Simulation summary

Compound  Space group  Functional  Result
Ti47CoGe48  Pm  r2SCAN  enthalpy of formation -0.60 eV per atom
K2Si4O9  R3m  r2SCAN  net spin moment 0.00 μB per atom